Simulation summary

- hexagonal AgCo7 (P-6m2): HSE06 hybrid DFT (remark: doubtful: the cell isn't fully relaxed) cell volume per atom 13.1 Å3/atom